Simulation summary

Sc2Mg2Tc [I4/mmm] by r2SCAN -> density of states at the Fermi energy 0.64 per eV per atom
BaIn2 [Imma] by r2SCAN -> density of states at the Fermi energy 0.19 per eV per atom